[HSE] Ag2As2Si [I-42d], (110) slab, slab thickness = 9.6 Å: ionization energy = 5.39 eV
[r²SCAN] Hg2MgTe4Zn [R3m], (11-20) slab, slab thickness = 4.5 Å: ionization energy = 5.51 eV
[r²SCAN] K2TlBr3 [Immm], (010) surface, 13.1 Å film: ionization energy = 5.80 eV
[r²SCAN] Ba2CuLiP2 [P-6m2], (11-20) slab, slab thickness = 10.7 Å: ionization energy = 3.02 eV